DFT results

Mg<sub>2</sub>Mn<sub>5</sub>STe<sub>6</sub> in R3m, rhombohedral | PET-OMat-S (machine-learned potential) (remark: not the ground state) | lowest zone-center optical phonon frequency (negative if imaginary): 17.37 cm-1
HfTiCN in Pmn2<sub>1</sub>, orthorhombic | PBEsol+DMFT | largest paramagnetic-state d-shell local moment at long times: 0.091 μB | maximum instantaneous local moment of a d shell: 1.465 μB | quasiparticle mass enhancement: 1.117